{"compound": "Lu6ZnSnC2", "space_group": "P4/mmm", "method": "PET-MAD-S 1.6 (machine-learned potential)", "remark": "without LO-TO splitting", "highest-frequency Γ mode without LO–TO splitting [cm^-1]": 542}
{"compound": "CoCuPt", "space_group": "P6_3/mmc", "system": "constrained to the CoCuIn lattice", "method": "PW91", "electronic DOS in a window of about ±0.2 eV centered on the Fermi energy [states/eV per atom]": 1.335, "spin polarization ratio near the Fermi energy [%]": -72.41, "maximum local spin moment [μ_B]": 1.991}